With r²SCAN+rVV10 shifted to the HSE06 gap, we obtain for C4H12AlLi (#14) a static refractive index n(0) of 1.56, an optical dielectric constant of 2.44, a real refractive index (589 nm) of 1.58, a Δn(λ → ∞) of 0.009, a Δn at 589 nm of 0.011 and an Abbe coefficient of 48.
Calculations on Ni3 Sc2 Si2 (#55) with r2SCAN meta-GGA yield a Sc 3d partial density of states at the Fermi level per eV per Sc atom of 0.31, a Ni 3d partial density of states at the Fermi level per eV per Ni atom of 0.27 and a Si 3p partial density of states at the Fermi level per eV per Si atom of 0.23.
Calculations on ThAs2 (thorium diarsenide) (#62) with r2SCAN meta-GGA yield an elastic constant C11 of 151 GPa, an elastic constant C12 of 65.1 GPa, an elastic constant C13 of 66.4 GPa, an elastic constant C22 of 166 GPa, an elastic constant C23 of 54.8 GPa and an elastic constant C33 of 167 GPa.
With r2SCAN meta-GGA, we obtain for Ru2Si (I4/mmm) an unscreened free-electron (Drude) plasma energy of 6.25 eV, an unscreened plasma energy (minimum over polarisation directions) of 5.04 eV, a plasmonic figure of merit −ε′/ε″ at 633 nm of 0.11, a solar absorptance αs (opaque) of 37 %, a luminous transmittance T_lum for a 10 nm thin film of 15 % and a width of the hyperbolic region of 0.00 eV.